Calculated properties

We ran DFT (r2SCAN) on Hg on the Al site in In2GaAl2As5 (I-4m2, #119) (1 in 6) and found that its unit cell dimension a is 4.149 Å, its cell parameter along the c axis is 29.39 Å, its average distance from the dopant site to its 4 nearest neighbors is 2.632 Å and its change in cell volume per atom is 1.353 %. When Hf on the Ir site (13-fold site) in Ir3Si (I4/mcm, #140) (1 in 24) is calculated with hybrid DFT (HSE06), the substitution energy is -1.42 eV. We ran r²SCAN+D3(BJ)-ATM on Zr2Au2AlGa (P-4m2, #115) and found that its computed band gap E_g is 0.80 eV. When a neutral Hf vacancy in NaAu3HfTe4 (P-43m, #215) (36-atom cell) is calculated with DFT (LDA) (remark: doubtful: the moment doesn't fit the electron count, so bands are partly filled on this k-mesh), the M_tot per cell is 0.959 μB and the maximum spin magnetic moment on a single atom is 0.117 μB.